Y2ZnAl6 (space group C2/m, No. 12)
functional: PBEsol
remark: doubtful: it relaxed to a cell whose proportions differ from the given one's by over 8%
bulk resistivity at room temperature: 19.7 uOhm cm

La2Au (space group Immm, No. 71)
functional: BEEF-vdW
V/N: 33.6 Å^3/atom